According to PBEsol, the (100) surface of Mg2Y2Cu (space group Ibam) (12.7 Å film) has a computed band gap of 0.00 eV.